With B3LYP-D4/C-PCM, we obtain for the first transition state in the aqueous cleavage of the Si-Si bond of Si(SiH3)2(OH)-SiH3 (a cluster model of silicon) by HF2⁻ (3 further explicit waters, etchant at 1 mol/L, associative path; at this point: Si-F forms) a Si-Si distance (bond to the leaving group) of 2.390 Å, a magnitude of the imaginary frequency of 120 cm-1, a Si-F distance (forming bond) of 2.218 Å and an angle between the forming bond and the bond to the leaving group of 174 degrees.
Calculations on a 6-atom Pd cluster on monolayer WSe2 (unreacted with the surface) with PBEsol (remark: the same calculation in r2SCAN+rVV10 missed its lab check) yield an energy of the heaped or upright form less the flat-lying form of 0.07 eV.
With transition-state theory on HSE06-D3(BJ)//r2SCAN+rVV10 with a ωB97M-V cluster correction, we obtain for the etch step (*O)3SiCl + HCl(g) → (*O)2SiCl2 + *OH (HCl breaking the Si-O back bond) on amorphous SiO2 surface bearing 4.1 OH per square nanometer (Si site with initial Si-O bond lengths of 1.61, 1.62 and 1.64 Å and Si-Cl of 2.04 Å, cleavage of the 1.64 Å bond, 1.45 nm² surface cell) (remark: r2SCAN+rVV10 missed its lab check on barriers; one patch of a glass that a learned potential made; one site of one small amorphous model; the reference surface relaxed to a lower form; the surface is metastable, as it has a lower form) a log10 of the rate of crossing the barrier in s⁻¹ (from the gas at 1 Torr, per free site, 25 °C) of -15.4, a log10 of the rate of crossing the barrier in s⁻¹ (from the gas at 1 Torr, per free site, 250 °C) of -7.9, a log10 of the rate of crossing the barrier in s⁻¹ (from the gas at 1 Torr, per free site, 600 °C) of -3.8, a log10 of the rate constant of crossing the barrier in s⁻¹ (from the adsorbed state, 25 °C) of -12.6, a log10 of the rate constant of crossing the barrier in s⁻¹ (from the adsorbed state, 250 °C) of -2.2 and a log10 of the rate constant of crossing the barrier in s⁻¹ (from the adsorbed state, 600 °C) of 3.4.
With DLPNO-CCSD(T)/CBS//B3LYP-D4 plus ωB97M-V/SMD solvation, we obtain for the aqueous cleavage of the Ge-O bond of Ge(OH)3-OSiH3 (a cluster model of SiGe's oxide) by H2O2 (keeping its O-O bond) (associative pathway, 3 additional explicit waters, etchant concentration 1 mol/L) (remark: this method missed its lab check; the change with temperature is unreliable) a log10 of the Eyring rate per bond in s⁻¹ (80 °C, 1 mol/L of etchant) of -1.9.
With r2SCAN+rVV10, we obtain for polar orthorhombic (Pca21) Hf0.5Zr0.5O2 with Y on 3.12% of the cation sites, Sc on 3.12% of the cation sites and compensating vacancies on 1.56% of the O sites (stress-free, one quasi-random Hf15Zr15YScO63 cell, uniform polarization reversal through the tetragonal structure) (remark: this method missed its lab check; real films switch at far lower fields) an intrinsic coercive field from the path's steepest slope (forward) of 11.5 MV/cm and an intrinsic coercive field from the path's steepest slope (backward) of 10.5 MV/cm.
With transition-state theory on optB88-vdW//r2SCAN+rVV10, we obtain for the reaction OctSH → C8H17S* + H* (by S-H scission, opening one of the surface's Si-N bonds; OctSH = 1-octanethiol) on amorphous Si3N4, surface groups: 4.3 NH2/nm² + 4.3 NH/nm² (2.33 nm² slab cell, gas phase at 10 Pa) (remark: r2SCAN+rVV10 missed its lab check on sticking probabilities; its edge-sharing tetrahedra may be unusually reactive; one patch of a glass that a learned potential made; the product can fall back, so it assumes a further step that takes 1 s; the slab has a lower form; with estimated vibrations) a log10 of the net rate per site in s⁻¹, ignoring competing reactions (150 °C) of -7.6, a log10 of the net rate per site in s⁻¹, ignoring competing reactions (250 °C) of -9.3, a log10 of the net rate per site in s⁻¹, ignoring competing reactions (350 °C) of -10.4 and a log10 of the net rate per site in s⁻¹, ignoring competing reactions (450 °C) of -11.3.
Calculations on P42/nmc tetragonal ZrO2, Ba on 3.12% of cation sites, compensating O vacancies on 1.56% of O sites (in-plane cell vectors of the polar phase's (111) plane scaled by +1% biaxial strain, own orientation of lowest energy, one special quasi-random Zr31BaO63 cell) with r2SCAN+rVV10 (remark: the tetragonal cell is distorted, and is tetragonal only on average) yield an effective coordination number of Ba of 8.1, a mean bond length of Ba of 2.625 Å, an effective coordination number of Zr of 6.6, a mean bond length of Zr of 2.152 Å, an effective coordination number of O of 3.3 and a mean bond length of O of 2.155 Å.
With HSE06 on r2SCAN geometries, we obtain for an In atom (bonded to 6 O at 2.13 to 2.25 Å) in amorphous In-Zn-O with In:Zn = 2:1 (quenched sample no. 2, free of defects) (remark: such values missed their lab check, which had only other elements; a learned potential made the glass) a quadrupole coupling C_Q of ¹¹⁵In of 167 MHz.
Calculations on 12.5% Ge-substituted polar orthorhombic ZrO2 (space group Pca21), clustered dopant configuration (Zr28Ge4O64 cell relaxed to zero stress, spatially uniform P reversal passing through the tetragonal configuration) with HSE06 on r2SCAN+rVV10 geometries yield a calculated band gap (at the transition state) of 5.26 eV.
Calculations on GaAs (F-43m) with C replacing 3.7% of the As atoms (8.1×10²⁰ cm⁻³) (without spin-orbit coupling, periodic arrangement of neutral dopant atoms, undoped bulk r2SCAN cell dimensions) with TASK on r2SCAN geometries (remark: not checked against measurements) yield a calculated band gap of the undoped host of 1.543 eV.
With r2SCAN+rVV10, we obtain for GaN (wurtzite), Lu content 4.17% of cation sites (0 GPa, Ga46Lu2N48 quasirandom supercell, single configuration) a mean Bader charge of Ga of 1.66 e, a mean Bader charge of Lu of 1.96 e and a mean Bader charge of N of -1.68 e.
Calculations on the reaction Zr(NH3)2* + 4 F* → Zr vacancy + ZrF4(NH3)2(g) at a top Zr atom (originally bonded to already come out onto the surface, 6.4 Å from its site, and has 6 F) on fluorinated monoclinic ZrO2(-111), with 18.0 F per nm² (in a rebuilt form of the surface, 1.33 nm² cell) with RPBE//r2SCAN+rVV10 (remark: not checked against measurements; includes a rearrangement of the surface; the surface has many rebuilt forms, and lower ones may exist; the surface is metastable, as it has a lower form) yield a desorption energy of the etch product of 0.84 eV.
Calculations on SiCl4 on aminated monoclinic HfO2(001) bearing 3.8 nm⁻² bridging NH2 and 3.8 nm⁻² bridging OH (molecular adsorbate, areal density 0.95 nm⁻²) with r2SCAN+rVV10 (remark: the surface is metastable, as it has a lower form) yield a deformation energy of the surface of 1.31 eV, a deformation energy of the adsorbate of 3.03 eV, an interaction energy of the deformed adsorbate and surface of -5.71 eV, a nonlocal dispersion term of the adsorption energy of -0.59 eV, a zero-point energy change on adsorption of 0.03 eV and a highest harmonic wavenumber of the adsorbate of 830 cm-1.
With HSE06 (relaxed in HSE06) + transition-state theory with r2SCAN prefactors, we obtain for a-In-Ga-Zn-O (In:Ga:Zn = 2:2:1) containing an H_i defect (168-atom supercell, sample 2) (remark: a learned potential made the glass; the activation energy is too high, to judge by measurements) a log10 of the defect's diffusivity in cm²/s (charge +1, at 100 °C) of -20.2, a log10 of the defect's diffusivity in cm²/s (charge +1, at 200 °C) of -16.2, a log10 of the defect's diffusivity in cm²/s (charge +1, at 300 °C) of -13.5 and a log10 of the defect's diffusivity in cm²/s (charge +1, at 400 °C) of -11.6.
Calculations on an O atom (bonded to 3 Ga; 3.35 Å from the defect) at an O vacancy holding one H (charge -1; as H on metal; the missing O was bonded to 1 In and 2 Zn; nearest metals Zn at 1.6 Å, Zn at 1.9 Å, In at 2.0 Å, Zn at 3.0 Å and Zn at 3.1 Å) in amorphous 1:1:2 indium-gallium-zinc oxide with LAK on r2SCAN geometries (remark: such values missed their lab check; a learned potential made the glass; it may ionize in a larger cell; metals trap two of the electrons, and in HSE06 such forms are almost never as stable as charge +1) yield a quadrupole coupling C_Q of ¹⁷O of 5.02 MHz.
With PBEsol on HSE06 geometries, we obtain for Cd at an interstitial site in elemental silicon (charge +1, spin 1/2, about Td symmetry, nucleus: Si with 4 Si at 2.36 Å, 7.08 Å from the atom with the most spin, mean of 4 alike) (remark: this charge is never the stable one; probably depends on the cell's size; the isotropic part lacks core polarization) an isotropic ²⁹Si hyperfine coupling a of -4.79 MHz and an axial ²⁹Si hyperfine coupling b (A∥ = a + 2b) of -0.02 MHz.
With r2SCAN, we obtain for slip by 1/3[2-1-10] on (0001) in SiC (P63mc) (in the shuffle set) (remark: not checked against measurements) a unstable stacking fault energy (also relaxed sideways) of 3973 mJ/m² and a fraction of the slip at the energy's maximum (also relaxed sideways) of 0.5.
With PBE0-D3(BJ), we obtain for gaseous [LuBr3]2 a shortest Lu-Br distance (centre to ligand) of 2.526 Å, a longest Lu-Br distance (centre to ligand) of 2.725 Å, an intrinsic atomic orbital charge on the central Lu of 0.94 e, a Bader charge on the central Lu of 2.02 e and a distance between the two central atoms of 3.872 Å.
Calculations on Si at the Σ11 (113)[1-10] symmetric tilt grain boundary in bcc Mo (1.01 solute atoms per nm²) with PBEsol (remark: the same calculation in r2SCAN missed its lab check) yield a segregation energy from its most stable site in bulk Mo (negative if bound) (most stable site) of -1.25 eV.
With r2SCAN, we obtain for a Zn atom (bonded to 4 O at 1.89 to 2.07 Å) in amorphous InGaZnO4 (cooled at 3 K/ps) (defect-free, quenched sample 2) (remark: such values missed their lab check; a learned potential made the glass) a quadrupole coupling C_Q of ⁶⁷Zn of -22.7 MHz and a field-gradient asymmetry η of 0.18.
Calculations on the reaction MoCp2H2 → C10H11Mo* + H* (by C-H scission, with further changes of bonds; MoCp2H2 = bis(cyclopentadienyl)dihydridomolybdenum) on clean TiSi2(001) with the C54 structure (1.57 nm² slab cell, gas phase at 10 Pa) with transition-state theory on rev-vdW-DF2//r2SCAN+rVV10 (remark: this method missed its lab check on sticking probabilities; a higher saddle may lie on the way; assumes that the H is carried off; other bonds change too; the adsorbed molecule has a nearly broken bond; the slab has a lower form; with estimated vibrations) yield a log10 of the net rate per site in s⁻¹, ignoring competing reactions (150 °C) of 4.2, a log10 of the net rate per site in s⁻¹, ignoring competing reactions (250 °C) of 4.2, a log10 of the net rate per site in s⁻¹, ignoring competing reactions (350 °C) of 4.1 and a log10 of the net rate per site in s⁻¹, ignoring competing reactions (450 °C) of 4.1.
With ωB97X-D3(BJ), we obtain for gaseous TiF(OH)2 (name: fluorodihydroxotitanium) a Hirshfeld charge on the Ti atom of 0.66 e, a Hirshfeld charge on the F atom of -0.28 e, a Hirshfeld charge on each hydroxo ligand of -0.19 e, a Hirshfeld spin population on the Ti atom of 0.98, a Hirshfeld spin population on the F atom of 0.00 and a Hirshfeld spin population on each hydroxo ligand of 0.01.
Calculations on a Zn atom (bonded to 4 O; 2.64 Å from the defect) at interstitial H (charge -1; as a hydroxyl; nearest metals Zn at 2.5 Å, Zn at 2.5 Å, In at 2.5 Å, Zn at 2.6 Å and Zn at 2.8 Å) in amorphous In-Zn-O with In:Zn = 1:2 with r2SCAN (remark: such values missed their lab check; a learned potential made the glass; metals trap two of the electrons, and in HSE06 such forms are almost never as stable as charge +1) yield a quadrupole coupling C_Q of ⁶⁷Zn of 25.4 MHz and a field-gradient asymmetry η of 0.82.
Calculations on silicon (space group Fd-3m) substitutionally doped with gallium to 9.2×10²⁰ atoms/cm³ (1.85 atomic percent) (without spin-orbit coupling, periodic arrangement of neutral dopant atoms, undoped bulk r2SCAN cell dimensions) with TASK on r2SCAN geometries (remark: not checked against measurements) yield a Fermi level below the valence band edge of 0.324 eV and a Fermi level below the conduction band edge of 1.239 eV.